Computed values

DD-RSH-CAM gives Li2SiSe3 (space group No. 36) a calculated energy band gap of 3.8 eV.

HSE gives RhMo5Nb6 (space group No. 71) a calculated energy band gap of 0.0 eV.

HSE predicts that a (11-20)-oriented surface of NiFe2Mn (space group No. 187) (film thickness 4.9 Å) has a calculated energy band gap of 0.0 eV.

r2SCAN+SOC gives La5P4S (space group I4/mmm) a calculated energy band gap of 0.0 eV.